First-principles data

compound	symmetry	system	functional	remark	result
fcc Ir	Fm-3m	Al migration by the vacancy mechanism, path: the lowest for long-range travel, on Ir's site, paired with a vacancy of Ir	GGA-PBEsol	-	E<sub>mig</sub> 2.52 eV
beta-silicon nitride	P6<sub>3</sub>/m	As<sub>i</sub> diffusion, path: the lowest for long-range travel along one line, charge -1	GGA-PBEsol	not checked against measurements	E<sub>mig</sub> 0.29 eV; migration volume ΔV<sub>m</sub> = ∂E<sub>m</sub>/∂P -1.5 Å³; dE_m/dε for in-plane biaxial strain, (001) plane (ε > 0 in tension) 54 meV/%; minimum strain derivative of the migration barrier over orientations, uniaxial stress along [100] (tensile strain positive) -45 meV/%; maximum strain derivative of the migration barrier over orientations, uniaxial stress along [100] (tensile strain positive) 101 meV/%
molybdenum	-	migration of the Ag<sub>Mo</sub>–V<sub>Mo</sub> pair, path: the lowest for long-range travel	r2SCAN meta-GGA	-	E<sub>mig</sub> 1.45 eV
tantalum hemicarbide	P-3m1	Ag<sub>i</sub> diffusion	optB86b-vdW on r2SCAN geometries	not checked against measurements; a lower, disordered structure isn't counted	E<sub>m</sub> in the (001) plane 2.72 eV; upper bound on the 3D migration barrier 3.16 eV; highest saddle-point energy along the Ag diffusion path relative to bulk Ag 10.79 eV
rhodium aluminide	Pm-3m	aluminum self-interstitial	RPBE	the same calculation in r2SCAN missed its lab check on diffusion in compounds; a lower path may exist	E<sub>mig</sub> 0.26 eV; activation enthalpy of diffusion, ΔH<sub>f</sub> + ΔH<sub>m</sub>, at stoichiometry and 300 °C 7.36 eV
Pd adatom on the Fe<sub>2</sub>P-type Pd<sub>2</sub>Si(0001) surface with mixed Pd/Si termination	-	most stable termination, unreconstructed	RPBE	the same calculation in r2SCAN missed its lab check on pure metals' adatoms; the crystal distorts easily, so it may depend on the cell	energy barrier to migration 0.40 eV; effective diffusion barrier, formation energy plus migration barrier, stoichiometric crystal at 300 °C 0.91 eV
CuAl2	I4/mcm	Cu vacancy	GGA-PBEsol	the same calculation in r2SCAN missed its lab check on diffusion in compounds	activation energy for migration within the ab plane 1.42 eV; activation energy for diffusion in the basal plane (formation + migration), stoichiometric crystal at 300 °C 2.25 eV; migration barrier along c 0.82 eV; Q∥c (formation plus migration), stoichiometric crystal at 300 °C 1.65 eV
m-hafnium oxide	-	migration of the Ti<sub>Hf</sub>–V<sub>Hf</sub> pair, path: the lowest for long-range travel along one line, charge -4	HSE06 hybrid DFT	not checked against measurements	E<sub>mig</sub> 2.39 eV
hafnium	P6<sub>3</sub>/mmc	ruthenium diffusion via vacancies, occupying the Hf lattice site, associated with a missing Hf atom	optB86b-vdW on r2SCAN geometries	not checked against measurements	E<sub>m</sub> in the (001) plane 0.81 eV; upper bound on the 3D migration barrier 0.81 eV; energy of the highest solute–vacancy exchange transition state above the lowest-energy solute–vacancy pair 0.81 eV; solute–vacancy binding energy (positive = attractive) 0.14 eV
Al2Ca	Fd-3m	interstitial Al	r2SCAN meta-GGA	this method missed its lab check on diffusion in compounds	E<sub>mig</sub> 0.17 eV; activation enthalpy of diffusion, ΔH<sub>f</sub> + ΔH<sub>m</sub>, at stoichiometry and 300 °C 3.18 eV; E<sub>m</sub> relative to the lowest metastable minimum on the path 0.06 eV
Al	Fm-3m	Ge migration by the vacancy mechanism, path: the lowest for long-range travel, on Al's site, paired with a vacancy of Al	r2SCAN meta-GGA	-	E<sub>mig</sub> 0.81 eV
Al self-interstitial diffusion along the Σ5(310)[001] symmetric tilt grain boundary of CsCl-type IrAl	-	-	r2SCAN meta-GGA	not checked against measurements; may depend on the cell's width	migration barrier along [1-30] 3.19 eV; lowest-direction migration energy relative to bulk 0.72 eV; migration barrier in the easiest direction minus the bulk's, plus the segregation energy -7.30 eV